DFT results

In2 La1 O6 Sc1 (space group R-3), ε_[11-20] = +1.6%, uniaxial; DFT (r2SCAN); energy relative to the unstrained cell: 2.176 meV/atom; uniaxial stress, positive in tension: 2.887 GPa
SnSi5 (space group I-4m2), +3% uniaxial strain along [001], other dimensions held; DFT (PBEsol); energy relative to the unstrained cell: 7.997 meV/atom; uniaxial stress, positive in tension: 3.911 GPa
Ni2 O4 Si1 (space group Fd-3m), +3% (111) biaxial strain; rigid-ion Morse (force field); energy relative to the unstrained cell: 19.41 meV/atom; mean in-plane stress, positive in tension: 10.36 GPa
Cd4 Se5 Sn1 (space group I-4), +3% biaxial (001) strain at constant perpendicular cell length; SG4; energy relative to the unstrained cell: 14.02 meV/atom; mean in-plane stress, positive in tension: 2.552 GPa
La3AuS6 (space group P-1), -1.2% biaxial strain in the (001) plane; PET-OMat-S (machine-learned potential); energy relative to the unstrained cell: 2.211 meV/atom; mean in-plane stress, positive in tension: -1.129 GPa
HgBe3S2Se2 (space group Pmm2), -0.8% biaxial strain in the (001) plane; MACE-MPA-0 (machine-learned potential); energy relative to the unstrained cell: 0.768 meV/atom; mean in-plane stress, positive in tension: -0.828 GPa
PbF4 (space group I4/mmm), +1.5% biaxial strain in the (001) plane, other dimensions held; DFT (LDA); energy relative to the unstrained cell: 4.735 meV/atom; mean in-plane stress, positive in tension: 3.679 GPa
Cd3 S1 Se3 Te1 Zn2 (space group Cm), ε_[010] = +1%, uniaxial; rev-vdW-DF2; energy relative to the unstrained cell: 0.422 meV/atom; uniaxial stress, positive in tension: 0.472 GPa
YAlO3 (space group Pnma), -2.4% biaxial strain in the (001) plane; PET-MAD-S 1.6 (machine-learned potential); energy relative to the unstrained cell: 14.50 meV/atom; mean in-plane stress, positive in tension: -9.919 GPa
Al1 B2 N3 (space group I-4m2), +0.5% (001) biaxial strain; SOGGA; energy relative to the unstrained cell: 0.618 meV/atom; mean in-plane stress, positive in tension: 3.012 GPa
TiCu3 (space group Pmmn), -1% uniaxial strain along [010]; EAM (force field); energy relative to the unstrained cell: 0.047 meV/atom; uniaxial stress, positive in tension: -0.128 GPa
Mg1 Pb1 Se6 Sn4 (space group P2/m), +1.2% [001]/[010] shear strain; SevenNet-l3i5 (machine-learned potential); energy relative to the unstrained cell: 0.373 meV/atom; shear stress: 0.366 GPa
Mg5S2Te3 (space group I-4m2), +3.6% shear strain between [110] and [001]; OFR2; energy relative to the unstrained cell: 2.205 meV/atom; shear stress: 0.719 GPa
Ga5AlP4Sb2 (space group Pmm2), -0.75% biaxial strain in the (001) plane; DFT (PBEsol); energy relative to the unstrained cell: 0.941 meV/atom; mean in-plane stress, positive in tension: -0.894 GPa
Cl1 Cs1 F6 (space group R-3m), ε_[11-20] = +1%, uniaxial; r²SCAN+rVV10; energy relative to the unstrained cell: 0.078 meV/atom; uniaxial stress, positive in tension: 0.147 GPa
chalcopyrite CuAlSe$_{2}$, -1% (100) biaxial strain; DFT (r2SCAN); energy relative to the unstrained cell: 1.227 meV/atom; mean in-plane stress, positive in tension: -0.914 GPa